Al6Co3Ni2Rh [No. 139] was studied in MACE-MPA-0 (machine-learned potential), where its bulk elastic modulus equals 182 GPa. PbBiAsO5 [P-1] was studied in SevenNet-0 (machine-learned potential), where its bulk elastic modulus equals 25 GPa. Within DFT (r2SCAN), AgIn2Sc [No. 225] is found to have a bulk elastic modulus of 70 GPa. Within DFT (r2SCAN), GeSi [No. 58] (on the lattice of SiSn) is found to have a bulk elastic modulus of 20 GPa.